r²SCAN gives Sr4PdGa3 [Pmm2] a mean Bader basin volume (Sr) of 23.3 Å³, a mean Bader basin volume (Pd) of 37.8 Å³ and a mean Bader basin volume (Ga) of 37.2 Å³.
r²SCAN gives Zr4Zn3 [P6/mmm] a mean Bader basin volume (Zr) of 18.9 Å³ and a mean Bader basin volume (Zn) of 18.7 Å³.
r²SCAN predicts that Na4Mn3TaS8 [R-3m] has a mean Bader basin volume (Na) of 9.0 Å³, a mean Bader basin volume (Mn) of 11.0 Å³, a mean Bader basin volume (Ta) of 12.1 Å³ and a mean Bader basin volume (S) of 28.2 Å³.
r²SCAN predicts that Ba2Ir2Ga2B [C2/m] has a mean Bader basin volume (Ba) of 27.8 Å³, a mean Bader basin volume (Ir) of 27.8 Å³, a mean Bader basin volume (Ga) of 22.5 Å³ and a mean Bader basin volume (B) of 11.1 Å³.
r²SCAN predicts that GdYZn2As2O2 [P4mm] has a mean Bader basin volume (Gd) of 15.8 Å³, a mean Bader basin volume (Y) of 14.0 Å³, a mean Bader basin volume (Zn) of 13.7 Å³, a mean Bader basin volume (As) of 28.0 Å³ and a mean Bader basin volume (O) of 12.9 Å³.
r²SCAN gives Sr5Pt2Ag2 [Cmce] a mean Bader basin volume (Sr) of 21.5 Å³, a mean Bader basin volume (Pt) of 38.7 Å³ and a mean Bader basin volume (Ag) of 45.0 Å³.
r²SCAN gives Cu2MgO4 [P3m1] a mean Bader basin volume (Cu) of 8.0 Å³, a mean Bader basin volume (Mg) of 4.9 Å³ and a mean Bader basin volume (O) of 12.5 Å³.
r²SCAN predicts that CeVAsO [P4/nmm] has a mean Bader basin volume (Ce) of 17.7 Å³, a mean Bader basin volume (V) of 12.9 Å³, a mean Bader basin volume (As) of 26.0 Å³ and a mean Bader basin volume (O) of 11.9 Å³.
r²SCAN predicts that MnRu3 [P63/mmc] has a mean Bader basin volume (Mn) of 9.9 Å³ and a mean Bader basin volume (Ru) of 14.7 Å³.
r²SCAN predicts that Nb5Rh6Ga [Immm] has a mean Bader basin volume (Nb) of 13.3 Å³, a mean Bader basin volume (Rh) of 17.6 Å³ and a mean Bader basin volume (Ga) of 11.8 Å³.
r²SCAN predicts that Cu2Au3Ge [P4/mmm] has a mean Bader basin volume (Cu) of 10.9 Å³, a mean Bader basin volume (Au) of 18.7 Å³ and a mean Bader basin volume (Ge) of 16.7 Å³.
r²SCAN predicts that Sc2TiTaN4 [P2/m] has a mean Bader basin volume (Sc) of 8.6 Å³, a mean Bader basin volume (Ti) of 8.1 Å³, a mean Bader basin volume (Ta) of 10.7 Å³ and a mean Bader basin volume (N) of 12.2 Å³.